Co₃Ni₂Si₁₀ (space group C2/m, #12), -3% axial strain along [100] at fixed cross-section by GFN1-xTB (tight binding) → E_strained − E_unstrained 8.472 meV per atom, tension-positive uniaxial stress -6.888 GPa
CsVBr3 (space group P63/mmc), -3% biaxial strain in the (0001) plane by PET-OMat-S+D3(BJ) (machine-learned potential) → E_strained − E_unstrained 6.848 meV per atom, ⟨σ∥⟩ (tension positive) -1.308 GPa
ZrTi3O8 (space group P-4m2), -1.2% biaxial strain in the (110) plane by rev-vdW-DF2 → E_strained − E_unstrained 2.324 meV per atom, ⟨σ∥⟩ (tension positive) -2.489 GPa
ordered Ge₀.₂₅Si₀.₇₅O₂ (space group C2, #5), (001) in-plane biaxial strain of +1.5% by rigid-ion Morse (force field) → E_strained − E_unstrained 0.712 meV per atom, ⟨σ∥⟩ (tension positive) 0.457 GPa
ordered Sn₀.₂₅Ge₀.₃₇₅Si₀.₃₇₅ (space group Cm, #8), uniaxial strain ε = +1.6% along [001] by PBE → E_strained − E_unstrained 1.790 meV per atom, tension-positive uniaxial stress 1.479 GPa
fluorite-type CoSi₂, under +6.75% shear between [110] and [001] by GFN1-xTB (tight binding) → E_strained − E_unstrained 10.86 meV per atom, τ 3.718 GPa
antifluorite Li₂Te, uniaxial strain ε = -4.5% along [001] by PET-OMAD-S (machine-learned potential) → E_strained − E_unstrained 4.886 meV per atom, tension-positive uniaxial stress -1.670 GPa
rutile SnO₂, +3% biaxial (001) strain at constant perpendicular cell length by rigid-ion Morse (force field) → E_strained − E_unstrained 30.02 meV per atom, ⟨σ∥⟩ (tension positive) 12.37 GPa
MgZnSiGeO₆ (space group R3, #146), (0001) in-plane biaxial strain of -3% by PET-OMat-S+D3(BJ) (machine-learned potential) → E_strained − E_unstrained 27.17 meV per atom, ⟨σ∥⟩ (tension positive) -15.90 GPa
Fe₂Si₃ (space group P4̄c2, #116), uniaxial strain ε = -0.75% along [100] by PET-OMAD-S (machine-learned potential) → E_strained − E_unstrained -1.070 meV per atom, tension-positive uniaxial stress -1.041 GPa
MoCrO₅S (space group Pm, #6), (001) in-plane biaxial strain of -0.5% by PBE+D3(BJ) → E_strained − E_unstrained 0.214 meV per atom, ⟨σ∥⟩ (tension positive) -0.404 GPa
InAlB₂N₄ (space group Pm, #6), (010) in-plane biaxial strain of +2% by r2SCAN → E_strained − E_unstrained 11.14 meV per atom, ⟨σ∥⟩ (tension positive) 8.722 GPa
Mn₂CoNiSb₂ (space group R3m, #160), +1.6% biaxial (112̄0) strain at constant perpendicular cell length by MACE-MPA-0 (machine-learned potential) → E_strained − E_unstrained 6.708 meV per atom, ⟨σ∥⟩ (tension positive) 3.765 GPa
TaMo (space group Cmmm, #65), +2.25% biaxial (100) strain at constant perpendicular cell length by PET-OMat-S (machine-learned potential) → E_strained − E_unstrained 24.85 meV per atom, ⟨σ∥⟩ (tension positive) 9.977 GPa
CdSnO₃ (space group R32, #155), (0001) in-plane biaxial strain of +1.5% by r2SCAN → E_strained − E_unstrained 5.547 meV per atom, ⟨σ∥⟩ (tension positive) 4.552 GPa
Co₃Pt₂Ni₃ (space group Pm, #6), +4.5% axial strain along [010] at fixed cross-section by EAM (force field) → E_strained − E_unstrained 18.52 meV per atom, tension-positive uniaxial stress 10.42 GPa
Zr₄Co₇Ge₆ (space group Im3̄m, #229), (111) in-plane biaxial strain of +3.6% by SevenNet-0 (machine-learned potential) → E_strained − E_unstrained 24.83 meV per atom, ⟨σ∥⟩ (tension positive) 7.180 GPa
TaNbMo₄P₆ (space group Cm, #8), (100) in-plane biaxial strain of -4.5% by PET-OMAD-S (machine-learned potential) → E_strained − E_unstrained 67.00 meV per atom, ⟨σ∥⟩ (tension positive) -16.11 GPa
ordered MoS₁.₂₅Se₀.₇₅ (space group P3m1, #156), +2.4% biaxial (0001) strain at constant perpendicular cell length by PBE+D3(BJ) → E_strained − E_unstrained 15.71 meV per atom, ⟨σ∥⟩ (tension positive) 5.721 GPa
LiBe₂SiGe (space group P4/nmm, #129), -1.5% biaxial (001) strain at constant perpendicular cell length by PBE → E_strained − E_unstrained 3.395 meV per atom, ⟨σ∥⟩ (tension positive) -2.800 GPa
ZrGeO₄ (space group Cmmm, #65), uniaxial strain ε = +3% along [100] by PBEsol → E_strained − E_unstrained 9.584 meV per atom, tension-positive uniaxial stress 9.408 GPa
Ag₄PdNiSn₂ (space group P4̄m2, #115), under +4.5% shear between [001] and [110] by SCAN (remark: doubtful: it includes the strain energy of another functional's geometry) → E_strained − E_unstrained 6.006 meV per atom
Mn₅Si₃ (space group P6₃/mcm, #193), +3% biaxial (0001) strain at constant perpendicular cell length by PET-OMat-S (machine-learned potential) → E_strained − E_unstrained 16.70 meV per atom, ⟨σ∥⟩ (tension positive) 6.114 GPa
CrMoN₂ (space group P3̄m1, #164), +1% biaxial (101̄0) strain at constant perpendicular cell length by MACE-MPA-0 (machine-learned potential) → E_strained − E_unstrained 5.471 meV per atom, ⟨σ∥⟩ (tension positive) 9.207 GPa
monoclinic GaAlO₃ (space group C2/m, #12), (001) in-plane biaxial strain of +0.75% by PBEsol → E_strained − E_unstrained 1.106 meV per atom
In₂Al₃P₂As₃ (space group R3m, #160), (112̄0) in-plane biaxial strain of -1.5% by MACE-MPA-0 (machine-learned potential) → E_strained − E_unstrained 4.619 meV per atom, ⟨σ∥⟩ (tension positive) -2.035 GPa
K3Cd2Cl7 (space group I4/mmm), -1.5% biaxial strain in the (100) plane by MACE-MPA-0 (machine-learned potential) → E_strained − E_unstrained 1.928 meV per atom, ⟨σ∥⟩ (tension positive) -0.695 GPa
Ti₂NbTa₂C₅ (space group C2/m, #12), (100) in-plane biaxial strain of +1.5% by SevenNet-0 (machine-learned potential) → E_strained − E_unstrained 6.625 meV per atom, ⟨σ∥⟩ (tension positive) 6.471 GPa
GaSe, 2D sheet, +1.6% uniaxial strain along the shortest lattice vector, other dimensions fixed by PET-MAD-S 1.6+D3(BJ) (machine-learned potential) → E_strained − E_unstrained 1.885 meV per atom, 2D uniaxial stress σ (positive in tension) 1.210 N/m
ZrCl4 (space group P2/c), +2.4% biaxial strain in the (010) plane by PET-MAD-S 1.6+D3(BJ) (machine-learned potential) → E_strained − E_unstrained 2.679 meV per atom, ⟨σ∥⟩ (tension positive) 0.603 GPa
Ti₂VCN₂ (space group P3̄m1, #164), uniaxial strain ε = -1.6% along [0001] by GFN1-xTB (tight binding) → E_strained − E_unstrained 2.061 meV per atom, tension-positive uniaxial stress -4.917 GPa
GeBi₂Sb₂Se₇ (space group P3m1, #156), (0001) in-plane biaxial strain of -0.5% by rVV10 → E_strained − E_unstrained 0.375 meV per atom, ⟨σ∥⟩ (tension positive) -0.427 GPa